Calculated properties

## ScRh/InAlAs2(110) contact
r2SCAN with HSE06 band edges results
remark: this method failed its lab check
Ec − EF at the interface: 0.38 eV
EF − Ev at the interface: 0.98 eV